{"formula": "reaction Mo((CH3)3CN)2(C2H5)Cl* → Mo((CH3)3CN)2(C2H4)Cl* + H* on Mo(110)", "xc": "harmonic transition-state theory on optB88-vdW//rev-vdW-DF2", "remark": "the same calculation in rev-vdW-DF2 missed its lab check on barriers; a bond is so stretched that an adsorbate may be little more than its pieces", "log10 k_fwd (s⁻¹) at 200 °C": 7.4, "log10 k_fwd (s⁻¹) at 300 °C": 8.2, "log10 k_fwd (s⁻¹) at 400 °C": 8.8}
{"formula": "elementary step Ir(CH2CHCH2)(CO)2* + * → Ir(CO)2* + CH2CHCH2* on Ir(211)", "xc": "harmonic transition-state theory on rev-vdW-DF2", "remark": "this method missed its lab check on barriers", "log10 k_fwd (s⁻¹) at 200 °C": 9.5, "log10 k_fwd (s⁻¹) at 300 °C": 10.2, "log10 k_fwd (s⁻¹) at 400 °C": 10.6, "log10 of the reverse rate constant in s⁻¹ at 300 °C, per site at unit coverages": 3.4}
{"formula": "ring-opening step cyclo[CCCHCHCH]* -> CCHCHCHC* on the Ru(10-11) surface", "xc": "harmonic transition-state theory on RPBE//rev-vdW-DF2", "remark": "no saddle, as the path falls straight to the products", "log10 k_fwd (s⁻¹) at 200 °C": 9.5, "log10 k_fwd (s⁻¹) at 300 °C": 10.3, "log10 k_fwd (s⁻¹) at 400 °C": 10.9, "common logarithm of the rate constant of the back reaction in s⁻¹ at 300 °C": 1.2}
{"formula": "cyclo[C(CCHO)CCHCHCH]* + * → cyclo[C(CCH)CCHCHCH]* + O* over Rh(211)", "xc": "harmonic transition-state theory on optB88-vdW//rev-vdW-DF2", "remark": "the same calculation in rev-vdW-DF2 missed its lab check on barriers", "log10 k_fwd (s⁻¹) at 200 °C": -0.3, "log10 k_fwd (s⁻¹) at 300 °C": 2.1, "log10 k_fwd (s⁻¹) at 400 °C": 3.8, "log10 of the reverse rate constant in s⁻¹ at 300 °C, per site at unit coverages": -0.3}